DFT results

- gas-phase dissociative electron attachment e⁻ + RuCpH(CO) → RuCp(CO) + H⁻: r²SCAN-D4//ωB97X-D3(BJ) (remark: not checked against measurements) E_th (thermochemical, 0 K) 2.31 eV